the gas-phase oxidative addition of SiH2Cl2 to RhCl(PF3) to form Rh(SiH2Cl)Cl2(PF3) was studied in ωB97X-D3(BJ), where its ΔS_r(T = 298 K, P = 1 bar) equals -174.1 J/(mol K) and its zero-point vibrational energy contribution to the heat of reaction equals 4.5 kJ/mol.
A Sn atom (in C6H20N3Sn, which has no bond to the surface; bonded to 3 N) of reacted Sn(NMe2)4 (split into C6H20N3Sn (with H2 from the slab, with no bond to the surface) and C2H7N (with H from the slab, with no bond to the surface)) on O-terminated TiN(111) (1 ML of O on the sites of the next N layer, with H on one third of the O atoms) (at a coverage of 1.08/nm²) was studied in RPBE ΔSCF on r2SCAN+rVV10 geometries (remark: not checked against measurements; an idealized termination; other products may be lower; the hole is probably overscreened in this small cell; a charge-transfer final state, so the main line may lie higher), where its core-level Sn 3d5/2 binding-energy shift (relative to Sn bonded to 4 N in gaseous Sn(NMe2)4, after adding the adsorbate-free surface's work function) equals -1.46 eV.
Within DD-PBE0 on HSE06 geometries, a substitutional P impurity at the Si site in sinoite (Si2N2O) (charge 0, spin 1/2, about C1 symmetry, nucleus: P with 1 O at 1.69 Å and 3 N at 1.70 to 1.81 Å, part of the defect and with the most spin) (remark: this charge is never the stable one; the isotropic part lacks core polarization) is found to have an isotropic ³¹P hyperfine coupling constant of 3199 MHz and an anisotropic part of the ³¹P hyperfine tensor, (A∥ − a_iso)/2 of 128 MHz.
An O atom (neighbours Ga at 1.87 Å (which has 4 O), Ga at 1.87 Å (4 O), Ga at 1.88 Å (3 O); 2.98 Å from the defect) at an O vacancy (charge +1; the missing O was bonded to 3 Ga; nearest metals Ga at 1.9 Å, Ga at 2.2 Å, Ga at 2.3 Å, Ga at 3.3 Å and Ga at 3.4 Å) in a-Ga2O3 was studied in HSE06 on r2SCAN geometries (remark: a learned potential made the glass; this form is never the stable one in HSE06), where its s contribution to the local spin moment in the PAW sphere equals 0.009 electrons and its p-projected spin density integrated over the atomic PAW sphere equals 0.053 electrons.
a threefold-coordinated Ge atom with one dangling bond and three O neighbours, near the interface between GeO2 and Ge(111) (5.9 Å into the amorphous GeO2 from interface 2, total charge 0, reaction: Ge• + H2 → Ge-H + H) was studied in r2SCAN+rVV10 (remark: one path at one site in one model; not checked against measurements), where its formation energy of the initial state from the neutral dangling bond and gas-phase H2 equals -0.11 eV, its TS energy referenced to the separated reactants, neutral dangling bond and gas-phase H2 equals 0.94 eV, its FS energy referenced to the separated reactants, neutral dangling bond and gas-phase H2 equals 0.87 eV and its reaction energy for infinitely separated reactants and products equals 1.02 eV.
Within r²SCAN, Zn on Pt's site at the intrinsic stacking fault on (111) in Pt in Fm-3m (remark: this method missed its lab check) is found to have a Δγ per 1% of sites (dilute random solution estimate) of -3.8 mJ/m².
The reaction Cl* + H* → HCl(g) (recombinative desorption) at two neighbouring atoms of a step's edge (Ge-Cl and Ge-H) on stepped silicon (001)-(2×1) surface, nonrebonded SB edge structure, all other surface sites capped by H (cell cross-section 4.73 nm² parallel to the surface) was studied in transition-state theory on RPBE//r2SCAN+rVV10 (remark: r2SCAN+rVV10 missed its lab check on barriers; a spin crossing wasn't calculated; a state with two lone dangling bonds may have a lower, spin-polarized form; the products lie above the transition state; the saddle may be that of another motion), where its log10 of the rate constant in s⁻¹ at 400 °C equals -0.5, its log10 of the rate constant in s⁻¹ at 600 °C equals 2.9, its log10 of the rate constant in s⁻¹ at 800 °C equals 5.0 and its log10 of the rate constant in s⁻¹ at 1000 °C equals 6.4.
V_O near the a-Al2O3/a-InGa3Zn2O8 interface (4.9 Å from interface 1 in a-InGa3Zn2O8, coordinated by 1 Ga, 1 In and 1 Zn) was studied in HISS (remark: one site in one model; shallow levels aren't counted; a lower structure may be missing), where its energetically favored charge state with the Fermi level at the top of the valence band of amorphous InGa3Zn2O8 equals 2 e and its stable defect charge for the Fermi level at the bottom of the conduction band of amorphous InGa3Zn2O8 equals 0.00 e.
Within DD-PBE0 on HSE06 geometries, a Si antisite on the Hf site in hafnon (HfSiO4) (charge +1, spin 1/2, about C1 symmetry, nucleus: Si with 4 O at 1.57 to 1.67 Å, 1.67 Å from the atom with the most spin) (remark: a lower, rearranged state exists) is found to have a Voronoi spin population of the atom of -0.014 electrons.
Within GGA-PBEsol, substitutional As on the Si site at the Si-terminated CoSi2(111)/N-terminated WC-type TaN(0001) coincidence interface (interfacial solute density of one atom per 0.86 nm², 7:12 surface cells in coincidence at 10.9°, TaN side strained by -2.2% and -2.2%) (remark: not checked against measurements; an idealized interface, with no sites tried inside the TaN; a lower structure may exist; the clean interface may be only metastable) is found to have a ΔE_seg for the lowest-energy segregation site, bulk CoSi2 substitutional reference (negative = attractive) of -0.30 eV.
the Nb + Ir system (two neutral atoms in free space) (lowest state identified, negative values mean the iridium end is negative) was studied in scalar-relativistic r2SCAN, where its dipole moment with the atoms 0.35 Å apart equals -0.83 D, its dipole moment with the atoms 0.4 Å apart equals -3.81 D, its dipole moment with the atoms 0.45 Å apart equals -2.85 D, its dipole moment with the atoms 0.5 Å apart equals -1.57 D, its dipole moment with the atoms 0.6 Å apart equals -3.66 D and its dipole moment with the atoms 0.7 Å apart equals 0.84 D.
Within DD-PBE0 + transition-state theory with r2SCAN prefactors, an O vacancy in amorphous In-Ga-Zn oxide (In:Ga:Zn = 5:1:3) (mean over samples) (remark: a learned potential made the glass; not checked against measurements) is found to have a lg(D / cm² s⁻¹) at 100 °C for q = +2 of -20.3, a lg(D / cm² s⁻¹) at 200 °C for q = +2 of -16.3, a lg(D / cm² s⁻¹) at 300 °C for q = +2 of -13.7 and a lg(D / cm² s⁻¹) at 400 °C for q = +2 of -11.8.